## Si, niobium interstitial (Nb$_{\mathrm{i}}$), lowest-energy configuration for each charge state
HSE06 results
hydrostatic strain-induced shift in formation energy for charge state q = 0 at ΔV/V = -1.5%: 68 meV
hydrostatic strain-induced shift in formation energy for charge state q = 0 at ΔV/V = +1.5%: -63 meV
ΔE$_f$ at -2% biaxial strain in the (001) plane, lowest-energy defect orientation, q = 0: 97 meV
ΔE$_f$ at +2% biaxial strain in the (001) plane, lowest-energy defect orientation, q = 0: -118 meV
E$_{form}$(ε = -1%) − E$_{form}$(ε = 0), uniaxial σ ∥ [110], q = 0, lowest-energy orientation: 18 meV
E$_{form}$(ε = +1%) − E$_{form}$(ε = 0), uniaxial σ ∥ [110], q = 0, lowest-energy orientation: -35 meV